Simulation summary

Formula	Symmetry	Theory	Result	lab value
GeSc2Te4	C2/m, no. 12	r²SCAN+rVV10	density 5.42 g/cm³; energy above competing phases 52 meV/atom; cohesive energy 4.21 eV/atom	-
MoNb	Cmmm, no. 65	DFT (r2SCAN)	density 9.41 g/cm³; energy above competing phases 49 meV/atom; cohesive energy 6.11 eV/atom; states at Fermi level 0.59 per eV per atom	-
Ag4Mg3	I4/mmm, no. 139	DFT (r2SCAN)	density 6.72 g/cm³; energy above competing phases 8 meV/atom; cohesive energy 2.55 eV/atom; states at Fermi level 0.27 per eV per atom	-
aluminium monoselenide (AlSe)	P6_3/mmc, no. 194	r²SCAN+rVV10	density 3.52 g/cm³; energy above competing phases 12 meV/atom; cohesive energy 4.04 eV/atom	-
GaO3Sc	C2/m, no. 12	DFT (r2SCAN)	density 4.59 g/cm³; energy above competing phases 0 meV/atom; cohesive energy 6.05 eV/atom	-
O22Si4Sr4Ti5	C2/m, no. 12	DFT (r2SCAN)	density 4.11 g/cm³; energy above competing phases -8 meV/atom; cohesive energy 6.51 eV/atom	-
AlCl6Cr	C2, no. 5	r²SCAN+U	density 2.57 g/cm³; energy above competing phases -3 meV/atom	-
KInSe2	I-42d	r²SCAN+rVV10	density 4.11 g/cm³; energy above competing phases 52 meV/atom; cohesive energy 3.30 eV/atom	-
CsAsTe2	P21/c	r²SCAN+rVV10	density 5.03 g/cm³; energy above competing phases 32 meV/atom; cohesive energy 2.77 eV/atom	-
Ba2CF2N2	P-3m1, no. 164	DFT (r2SCAN)	density 4.15 g/cm³; energy above competing phases 6 meV/atom; cohesive energy 5.61 eV/atom	-
Dy2Sn2O7	Fd-3m	hybrid DFT (HSE06)	density 8.03 g/cm³; energy above competing phases -63 meV/atom	-
Hf2N3Sc	P-3m1, no. 164	DFT (r2SCAN)	density 10.69 g/cm³; energy above competing phases 11 meV/atom; cohesive energy 7.26 eV/atom; states at Fermi level 0.24 per eV per atom	-
Cd2S4Si	I-42m, no. 121	r²SCAN+rVV10	density 3.73 g/cm³; energy above competing phases 7 meV/atom; cohesive energy 3.61 eV/atom	-
CHgNbZr	P6_3mc, no. 186	DFT (r2SCAN)	density 9.80 g/cm³; energy above competing phases 41 meV/atom; cohesive energy 5.61 eV/atom; states at Fermi level 0.50 per eV per atom	-
Hf5N5Sc	C2/m, no. 12	DFT (r2SCAN)	density 12.14 g/cm³; energy above competing phases 31 meV/atom; cohesive energy 7.30 eV/atom; states at Fermi level 0.34 per eV per atom	-
wurtzite-stannite Cu2MgS4Si	-	DFT (r2SCAN)	density 3.43 g/cm³; energy above competing phases 2 meV/atom; cohesive energy 4.09 eV/atom	density 3.392 g/cm³ (orthorhombic, from X-ray cell)